Calculated properties

With r2SCAN+rVV10, we obtain for monoclinic CsBaSbSe₄ (P2₁/m) a Sb 5p PDOS per atom integrated over occupied states of 2.7, a Se 4p PDOS per atom integrated over occupied states of 4.8 and a barycentre of the filled part of the Se 4p band referenced to the valence band edge Ev of -1.51 eV.
With DFT (r2SCAN), we obtain for tetragonal Zr₆AuIn (P4/mmm) a bare plasma frequency ωpl of 3.28 eV, a root-mean-square Fermi velocity of 3.24 ×10⁵ m/s, a figure of merit ρ0λ of 16.2 ×10⁻¹⁶ Ω m², a lowest plasma frequency ωp of 3.01 eV, a largest principal plasma frequency of 3.41 eV and a ρλ along the most favorable axis of 14.9 ×10⁻¹⁶ Ω m².
With DFT (r2SCAN), we obtain for tetragonal Pd₉CuAg₂ (P4/mmm) an average Bader volume per Pd atom of 15.5 Å^3, an average Bader volume per Cu atom of 11.2 Å^3 and an average Bader volume per Ag atom of 14.8 Å^3.
Calculations on TiPtZn2 (P21/m) with DFT (r2SCAN) yield a Bader partial charge averaged over Ti sites of 1.50 e, a Bader partial charge averaged over Pt sites of -1.56 e and a Bader partial charge averaged over Zn sites of 0.03 e.